Simulation summary

crystal, case, functional, remark, result
aqueous Si–Si hydrolysis of the silicon model cluster SiF3–SiH2OH, "3 further explicit waters, in pure water, associative path", DLPNO-CCSD(T)/CBS//B3LYP-D4 plus ωB97M-V/SMD solvation, this method missed its lab check; the change with temperature is unreliable, log10(k_Eyring/s⁻¹) per bond at 80 °C in pure water -3.2; log10(k_Eyring/s⁻¹) per bond at 160 °C in pure water -1.7
β-Si3N4(0001) surface with 6.0 NH2/nm² and 6.0 NH/nm², "reaction N-SiI3* + NH3 → N-SiI2(NH2)* + HI (co-reactant's ligand exchange; following N-H* + SiI4 → N-SiI3* + HI; the grafted Si is bonded to one NH of the surface), 1.50 nm² cell", r²SCAN+rVV10, this method missed its lab check on barriers, activation energy Ea measured from the adsorbed state 0.61 eV; E(TS) − E(separated reactants) 0.09 eV; backward barrier from an intermediate 0.87 eV; maximum rise in energy from any state to a later one on the full reaction and desorption profile 0.90 eV